Calculated properties

crystal	symmetry	system	functional	D(E) averaged from about 0.4 eV below to about 0.4 eV above EF [states/eV per atom]	electron spin polarization in an energy window around EF [%]	net spin magnetic moment per cell [Bohr magnetons]	largest single-site spin moment (m_max) [Bohr magnetons]
CrPt2Ni	P4/mmm	W(Cr), 12.5% W	LDA	1.138	58.76	18.75	2.836